Calculated properties

Within r2SCAN with HSE06's shift, Ge0.11P0.15Te0.39Se0.35 glass (remark: a learned potential made the glass) is found to have a refractive index at 1550 nm of 3.540.
non-crystalline Fe0.76Co0.13Ta0.11 was studied in r2SCAN (remark: a learned potential made the glass), where its density equals 9.284 g/cm³, its mean coordination equals 12.7, its mean bond length equals 2.624 Å and its formation energy equals 0.107 eV/atom.
silicon barium oxynitride glass (Ba/(Si+Ba) = 0.35, N/(N+O) = 0.5) was studied in r2SCAN+rVV10 (remark: a learned potential made the glass), where its density equals 3.981 g/cm³, its Young's modulus equals 80.7 GPa, its mean coordination of the cations equals 5.11, its mean bond length equals 2.263 Å and its formation energy equals -2.13 eV/atom.
Within r2SCAN, Si0.33N0.27O0.1H0.3 glass (mass density 2.539 g cm⁻³) (remark: a learned potential made the glass) is found to have a static dielectric constant of 6.69.
Within r2SCAN, Si0.5La0.29Ti0.21O1.86 glass (remark: a learned potential made the glass) is found to have a static dielectric constant of 13.1.
Hf0.69Si0.31O2 glass was studied in r2SCAN (remark: a learned potential made the glass), where its static dielectric constant equals 13.2.
Within r2SCAN+rVV10, silicon lanthanum boron oxynitride glass (La/(Si+La+B) = 0.4, B/(Si+La+B) = 0.06, N/(N+O) = 0.35) (remark: a learned potential made the glass) is found to have a density of 4.470 g/cm³, a Young's modulus of 91.8 GPa, a mean coordination of the cations of 5.15, a mean bond length of 2.149 Å and a formation energy of -2.61 eV/atom.
Bi0.7Pb0.15Zr0.06Te0.09O1.5 glass was studied in r2SCAN with HSE06's shift (remark: a learned potential made the glass), where its refractive index at 633 nm equals 2.320.
In0.09Ge0.36As0.06Se0.49 glass was studied in r2SCAN with HSE06's shift (remark: a learned potential made the glass), where its refractive index at 1550 nm equals 3.503.
Al0.44Si0.32Mg0.24O1.54 glass was studied in r2SCAN with HSE06's shift (remark: a learned potential made the glass), where its theoretical Tauc gap equals 5.76 eV and its refractive index at 633 nm equals 1.606.
Si0.54Na0.3Al0.16O1.47 glass was studied in r2SCAN+rVV10 (remark: a learned potential made the glass), where its density equals 2.404 g/cm³, its Young's modulus equals 58.8 GPa, its mean coordination of the cations equals 4.39, its mean bond length equals 1.944 Å and its formation energy equals -2.89 eV/atom.
Si0.15S0.85 glass was studied in HSE06 (remark: a learned potential made the glass), where its theoretical gap without tail states equals 3.45 eV.
Within r2SCAN, Si0.66Al0.34O1.83 glass (remark: a learned potential made the glass) is found to have a static dielectric constant of 4.52.
Ge0.48Te0.05Se0.47 glass was studied in r2SCAN (remark: a learned potential made the glass), where its static dielectric constant equals 20.4.
amorphous C95Si5 at 3.317 g/cm³ was studied in r2SCAN+rVV10 (remark: a learned potential made the glass), where its Young's modulus equals 782 GPa, its mean coordination equals 3.91, its mean bond length equals 1.579 Å, its formation energy equals 0.568 eV/atom and its pressure equals 9.1 GPa.
Within r2SCAN, Ga0.28Ge0.27Se0.45 glass (remark: a learned potential made the glass) is found to have a static dielectric constant of 16.1.
Within r2SCAN, hafnium scandium silicon oxynitride glass (Sc/(Hf+Sc+Si) = 0.2, Si/(Hf+Sc+Si) = 0.05, N/(N+O) = 0.5) (remark: a learned potential made the glass) is found to have a static dielectric constant of 22.7.
Ta0.63Al0.25W0.07Zr0.05O2.26 glass was studied in r2SCAN with HSE06's shift (remark: a learned potential made the glass), where its theoretical Tauc gap equals 4.51 eV and its refractive index at 633 nm equals 2.018.
Within r2SCAN, silicon yttrium calcium oxynitride glass (Y/(Si+Y+Ca) = 0.38, Ca/(Si+Y+Ca) = 0.1, N/(N+O) = 0.2) (remark: a learned potential made the glass) is found to have a static dielectric constant of 10.8.
silicon boron oxynitride glass (B/(Si+B) = 0.05, N/(N+O) = 0.95) was studied in r2SCAN with HSE06's shift (remark: a learned potential made the glass), where its theoretical Tauc gap equals 4.51 eV and its refractive index at 633 nm equals 2.013.
Within HSE06, Ga0.15Ge0.34As0.11S0.4 glass (remark: a learned potential made the glass) is found to have a theoretical gap without tail states of 1.83 eV.
amorphous W52Pt48 was studied in r2SCAN (remark: a learned potential made the glass), where its density equals 19.49 g/cm³, its mean coordination equals 11.8, its mean bond length equals 2.804 Å and its formation energy equals 0.0637 eV/atom.
Within r2SCAN+rVV10, Ge0.16As0.05Se0.79 glass (remark: a learned potential made the glass) is found to have a density of 4.255 g/cm³, a Young's modulus of 13.7 GPa, a mean coordination of 2.37, a mean bond length of 2.379 Å and a formation energy of -0.0738 eV/atom.
Si0.4Mg0.36Al0.24O1.52 glass was studied in r2SCAN+rVV10 (remark: a learned potential made the glass), where its density equals 2.772 g/cm³, its Young's modulus equals 97.9 GPa, its mean coordination of the cations equals 4.37, its mean bond length equals 1.829 Å and its formation energy equals -3.03 eV/atom.
Within r2SCAN, Ge0.05Te0.44Se0.51 glass (remark: a learned potential made the glass) is found to have a static dielectric constant of 18.3.
Al0.405La0.36Si0.165Ti0.07O1.62 glass was studied in a learned potential, where its density equals 4.281 g/cm³, its number density equals 71.19 atoms/nm³ and its mean coordination of the cations equals 5.322.
magnesium silicon boron aluminum oxynitride glass (Si/(Mg+Si+B+Al) = 0.3, B/(Mg+Si+B+Al) = 0.27, Al/(Mg+Si+B+Al) = 0.08, N/(N+O) = 0.2) was studied in r2SCAN+rVV10 (remark: a learned potential made the glass), where its mean bond length equals 1.785 Å and its formation energy equals -2.48 eV/atom.
Si0.48B0.27Li0.25O1.49 glass was studied in r2SCAN with HSE06's shift (remark: a learned potential made the glass), where its theoretical Tauc gap equals 7.19 eV and its refractive index at 633 nm equals 1.497.
Within r2SCAN, amorphous Zr50Si31Al19 (remark: a learned potential made the glass) is found to have a density of 5.213 g/cm³, a mean coordination of 11.6, a mean bond length of 2.971 Å and a formation energy of -0.551 eV/atom.
Within r2SCAN+rVV10, Si0.6La0.4O1.8 glass (remark: a learned potential made the glass) is found to have a density of 4.252 g/cm³, a Young's modulus of 69.8 GPa, a mean coordination of the cations of 5.35, a mean bond length of 2.123 Å and a formation energy of -3.32 eV/atom.
Se-Sb-Ge glass (30 at.% Sb and 20 at.% Ge, balance Se) was studied in r2SCAN with HSE06's shift (remark: a learned potential made the glass), where its refractive index at 1550 nm equals 3.608.
Within r2SCAN with HSE06's shift, Si0.76La0.24O1.88 glass (remark: a learned potential made the glass) is found to have a refractive index at 633 nm of 1.632.